Simulation summary

MoW (space group Cmme, No. 67), neutral hydrogen interstitial (H_i), 36-atom cell
functional: RPBE
density of states within about 0.4 eV of the Fermi level: 0.539 states/eV per atom

Zr2CS MAX phase (space group P63/mmc), Hf substituting for Zr, 25% Hf
functional: LAK
density of states within about 0.4 eV of the Fermi level: 0.232 states/eV per atom

rhombohedral antimony, under -1% of biaxial strain in the (0001) plane
functional: PBE
remark: doubtful
density of states within about 0.4 eV of the Fermi level: 0.204 states/eV per atom

beta-brass (CuZn) (space group Pm-3m)
functional: PBEsol
remark: doubtful
density of states within about 0.4 eV of the Fermi level: 0.243 states/eV per atom

copper germanide (space group P-6m2, No. 187), iron on the copper site (Fe_Cu) (next to 12 Cu), 8.33% Fe
functional: PBEsol
density of states within about 0.4 eV of the Fermi level: 0.513 states/eV per atom
spin polarisation near the Fermi level: -33.89 %
net spin moment of the cell: 2.631 μB
largest spin moment on one atom: 2.673 μB

Ag5Sr (space group P6/mmm, No. 191)
functional: PBEsol
density of states within about 0.4 eV of the Fermi level: 0.396 states/eV per atom

TiCo (space group R-3m)
functional: r²SCAN
density of states within about 0.4 eV of the Fermi level: 1.022 states/eV per atom

CuHgLa2Sb4 (space group P-4m2, No. 115)
functional: PBEsol
remark: doubtful
density of states within about 0.4 eV of the Fermi level: 0.226 states/eV per atom

Li2MnCoP2 (space group P-4m2)
functional: r²SCAN
density of states within about 0.4 eV of the Fermi level: 0.474 states/eV per atom

Nb2WCN2 (space group Amm2)
functional: PBEsol
density of states within about 0.4 eV of the Fermi level: 0.174 states/eV per atom

Pt3PdSi4 (space group Amm2, No. 38)
functional: PBE
density of states within about 0.4 eV of the Fermi level: 0.171 states/eV per atom

Nb2SrBaO6 (space group I4/mmm, No. 139)
functional: PBE
density of states within about 0.4 eV of the Fermi level: 0.254 states/eV per atom

ZrHfSe2Te2 (space group P2/m, No. 10)
functional: rVV10
density of states within about 0.4 eV of the Fermi level: 0.224 states/eV per atom

TaSiC2 (space group P63mc), As substituting for C (next to 1 Si and 3 Ta), 1 in 16
functional: LDA
density of states within about 0.4 eV of the Fermi level: 0.373 states/eV per atom

Hf4CN3 (space group Pm-3m, No. 221)
functional: LDA
density of states within about 0.4 eV of the Fermi level: 0.251 states/eV per atom
energy of mixing from HfN and HfC in the Fm-3m structure: -44.66 meV/atom

WSiC2 (space group P6_3mc, No. 186), aluminum on the silicon site (Al_Si), 1 in 8
functional: PBEsol
density of states within about 0.4 eV of the Fermi level: 0.366 states/eV per atom